Simulation summary

r2SCAN predicts that an O atom (bonded to 1 In, 1 Ga and 1 Zn; 3.42 Å from the defect) at interstitial H (charge +1; as a hydroxyl; nearest metals Zn at 2.5 Å, In at 2.6 Å, In at 2.6 Å, In at 2.7 Å and Ga at 2.9 Å) in a-InGaZnO<sub>4</sub> (low density, 5.53 g/cc) (remark: such values missed their lab check; a learned potential made the glass) has an oxygen-17 quadrupolar coupling C_Q of 4.81 MHz and a η<sub>Q</sub> of 0.28.